DFT results

Within r2SCAN ΔSCF on HSE06 geometries, a Hf atom (bonded to 6 O at 2.03 to 2.24 Å and 1 Si at 3.08 Å; 2.1 Å from the defect's centre; 1.0 Å into the monoclinic HfO2 from the interface) at an O vacancy (charge 0; 0.6 Å into the amorphous SiO2 from the interface) in a stack of monoclinic HfO2(001) on amorphous SiO2 (remark: atoms' shifts narrowly missed their lab check; one small model of the interface; the frozen core made Hf's shifts 21% too large in test molecules) is found to have a Hf 4f core-level shift (CLS) referenced to the same atom in the defect-free cell of -0.05 eV. A Hf atom (bonded to 6 O at 1.91 to 2.41 Å; 4.2 Å from the defect's centre; 4.1 Å into the amorphous HfO2 from the interface) at an O vacancy with added H (charge +3; 5.1 Å into the amorphous HfO2 from the interface) in a stack of amorphous HfO2/amorphous InGaZn4O7 heterostructure was studied in HSE06 ΔSCF (remark: atoms' shifts narrowly missed their lab check; one small model of the interface; includes a wider rearrangement of the stack; atoms move off their sites; the passivant doesn't stay bonded at the defect; the defect has rebonded away from its first site; the frozen core made Hf's shifts 21% too large in test molecules), where its Hf 4f core-level shift (CLS) referenced to the same atom in the defect-free cell equals 0.38 eV. Within r2SCAN ΔSCF, a Hf_Y center in cubic Y2O3 (charge -1, on the Y site with 6 O at 2.25 to 2.33 Å, atom: Hf with 6 O at 2.08 to 2.76 Å, part of the defect) (remark: such values missed their lab check, which had only other elements; the frozen core may make Hf's shifts 10 to 20% too large) is found to have a Hf 4f core-level binding energy shift relative to substitutional Hf on the Y site in charge state +1 of -1.65 eV, a Hf 4f BE shift due to initial-state effects, relative to the Hf-on-Y defect at q = +1 of -1.04 eV and a Hf 4f XPS shift due to final-state effects (referenced to hafnium substituting for yttrium in the +1 charge state) of -0.61 eV. Within LAK ΔSCF on r2SCAN geometries, a Hf atom (bonded to 7 O at 2.03 to 2.57 Å; bonded to the added O; 2.9 Å into the monoclinic HfO2(010) from the electrode's outer plane) at interstitial O (1.9 Å into the monoclinic HfO2(010) from the electrode's outer plane) in a stack of monoclinic HfO2(010) between Pt(111) electrodes (remark: atoms' shifts narrowly missed their lab check; one small model of the interface; the frozen core made Hf's shifts 21% too large in test molecules) is found to have a Hf 4f core-level shift (CLS) referenced to the same atom in the defect-free cell of -0.19 eV.